DFT results

CoTeI [Pmmn, #59], neutral I antisite on the Te site (I(Te)), 24-atom host supercell by r²SCAN+rVV10 => mean outward shift of the defect site's first shell of neighbours 0.025 Å, largest shift of a host atom 0.056 Å
MgAu6 [P4/mmm], neutral Mg vacancy, 28-atom cell, Mg-rich by GGA-PBEsol => formation energy 2.07 eV
NiPt4Fe4 [I4/mmm, #139], (100) slab, 8.1 Å slab by r²SCAN => net magnetic moment 1.67 μB/atom
W4Ti3 [R-3m, #166], (0001) slab, 12.7 Å slab by DFT-LDA => density of states within about 0.2 eV of the Fermi level 0.988 states/eV per atom
SnGe6STe6 [Cm, #8], neutral Te antisite on the Ge site (Te(Ge)) (site 5 of 6), 42-atom host supercell by HSE => calculated gap between filled and empty levels 0.000 eV
NiHfY [P4/nmm, #129] by HSE => calculated band gap 0.00 eV
RbLi2AcBi2 [P-3m1], (11-20) surface, 4.9 Å film by HSE03 => ionization energy 3.37 eV
GaCuZr4 [P4/mcc, #124] by GGA-PBEsol (remark: doubtful: the average over energy may be far from the value at the Fermi level itself, and can even change the other way) => density of states within about 0.4 eV of the Fermi level 1.171 states/eV per atom